Compound, Symmetry, Method, Result, observed
ThPN₃, Pm3̄m, HSE, formation enthalpy -0.70 eV atom⁻¹, -
PbF₄ (lead tetrafluoride), I4/mmm, r²SCAN, formation enthalpy -2.04 eV atom⁻¹, formation enthalpy -930 kJ/mol (298 K)
Ni3CuN, Pm-3m, r²SCAN, maximum atomic magnetic moment μ_max 0.31 μ_B; μ_0M_s 0.23 T; Fermi-level spin polarization magnitude 43 %; energetic preference for ferromagnetism over the lowest-lying alternative ordering 9 meV per magnetic atom, -
lithium magnesium aluminum sulfide (LiMg₂AlS₄), I4̄, r²SCAN, total magnetic moment per atom 0.00 μ_B/atom, -
CuWO₂(AsO₄), Pnma, HSE, calculated E_gap 2.69 eV, -
AsTeI, P3̄m1, r2SCAN+rVV10, volume 32.1 Å^3/atom, -
K2UO4, I4/mmm, r2SCAN+rVV10, mass density 5.15 g/cm³; energy relative to competing phases -62 meV atom⁻¹; E_coh per atom 5.62 eV atom⁻¹, -
lithium calcium lead fluoride (Li₂CaPbF₆), Fm3̄m, HSE, calculated minimum vertical gap between the valence and conduction bands 6.54 eV; bandgap calculated with spin–orbit coupling (SOC) 5.79 eV; mass density 5.62 g/cm³; energy relative to competing phases 128 meV atom⁻¹, -
C14 Laves phase CaCd₂, -, r²SCAN, formation enthalpy -0.38 eV atom⁻¹, -
sodium magnesium tin sulfide (Na₂MgSnS₄), I4̄2m, r²SCAN, formation enthalpy -1.13 eV atom⁻¹, -
HF (hydrogen fluoride), Cmc2₁, r²SCAN, maximum thickness-mode coupling k_t² for longitudinal bulk acoustic waves 27.1 %; highest longitudinal piezoelectric charge constant 16.2 pC/N; maximum longitudinal piezoelectric constant e_33 0.99 C m⁻²; largest g_33 over all crystal orientations 280.0 mV m/N; hydrostatic piezoelectric charge coefficient 10.1 pC/N; maximum shear-mode piezoelectric charge coefficient 14.8 pC/N, -
Li₂ZrCl₆ (lithium zirconium chloride), R3̄, HSE, calculated E_gap 4.89 eV, -